Compound, Symmetry, System, Method, Remark, Result
α-Al₂O₃, -, "N interstitial defect, total magnetic moment 1 μB for q = +2 and 2 μB for q = +1", DD-r²SCAN, the same atoms are lower as another defect; a lower electronic state was found; such values missed their lab check, vertical emission energy if radiative (electron capture at charge +2) 1.03 eV; vertical photoionization energy (electron release from charge +1) 9.98 eV; vertical emission energy if radiative (hole capture at charge +1) 0.16 eV; vertical photoionization energy (hole release from charge +2) 9.12 eV
monoclinic ZrO₂, -, "Tc-for-Zr substitution, total magnetic moment 3 μB for q = 0 and 2 μB for q = -1", r2SCAN, the host also self-traps holes; such energies were too low in their lab check, vertical emission energy if radiative (hole capture at charge -1) 2.60 eV; vertical photoionization energy (hole release from charge 0) 4.02 eV
monoclinic HfO2, P21/c, "interstitial W, net spin 1 μB at charge +3 and 0 μB at charge +2", DD-r²SCAN, the host also self-traps holes; such values missed their lab check, vertical emission energy if radiative (hole capture at charge +2) 2.78 eV; vertical photoionization energy (hole release from charge +3) 4.56 eV
HfZrO₄, Pc, "O vacancy complexed with the O vacancy, on the O site with 2 Hf + 2 Zr neighbours at a mean 2.19 Å and the O site with 2 Hf + 2 Zr neighbours at a mean 2.19 Å, net spin 1 μB at charge -1 and 0 μB at charge -2, metastable configuration at charge -2", HSE06, one charge is never the lowest (negative U); the host also self-traps holes; such energies were too low in their lab check, vertical emission energy if radiative (hole capture at charge -2) 4.48 eV
wurtzite AlN, P6₃mc, "Re-for-Al substitution, total magnetic moment 1 μB for q = +1 and 0 μB for q = 0", HISS, such values missed their lab check, vertical emission energy if radiative (electron capture at charge +1) 2.17 eV; vertical photoionization energy (electron release from charge 0) 3.71 eV; vertical emission energy if radiative (hole capture at charge 0) 2.91 eV; vertical photoionization energy (hole release from charge +1) 4.45 eV
diamond cubic Si, Fd-3m, "Cd on Si's site, net spin 1 μB at charge -1 and 0 μB at charge -2", DD-r²SCAN, such values missed their lab check, vertical emission energy if radiative (electron capture at charge -1) 0.20 eV; vertical photoionization energy (electron release from charge -2) 0.45 eV; vertical emission energy if radiative (hole capture at charge -2) 0.70 eV; vertical photoionization energy (hole release from charge -1) 0.95 eV
zinc-blende GaAs, F-43m, "vacancy of Ga next to interstitial H, net spin 2 μB at charge 0 and 1 μB at charge -1", HSE06, the spin is unsure; such energies were too low in their lab check, vertical emission energy if radiative (electron capture at charge 0) 1.03 eV; vertical photoionization energy (hole release from charge 0) 0.32 eV
α-quartz SiO2, P3221, "B on Si's site next to P on Si's site, net spin 1 μB at charge +1 and 0 μB at charge 0, in a metastable form at charge 0", DD-r²SCAN, such values missed their lab check, vertical emission energy if radiative (electron capture at charge +1) 4.82 eV; vertical photoionization energy (electron release from charge 0) 9.75 eV; vertical emission energy if radiative (hole capture at charge 0) 0.83 eV; vertical photoionization energy (hole release from charge +1) 5.77 eV
rutile TiO₂, P4₂/mnm, "Hg-for-Ti substitution, total magnetic moment 1 μB for q = +1 and 0 μB for q = 0", HISS, one charge is never the lowest (negative U); depends on the cell's size; such values missed their lab check, vertical emission energy if radiative (electron capture at charge +1) 1.79 eV; vertical photoionization energy (electron release from charge 0) 3.86 eV
C, Fd-3m, "vacancy of C next to a vacancy of C, net spin 1 μB at charge -1 and 0 μB at charge -2", HSE06, the spin is unsure; may be a broken-symmetry spin state; such energies were too low in their lab check, vertical emission energy if radiative (electron capture at charge -1) 2.14 eV; vertical photoionization energy (electron release from charge -2) 2.30 eV; vertical emission energy if radiative (hole capture at charge -2) 2.99 eV; vertical photoionization energy (hole release from charge -1) 3.16 eV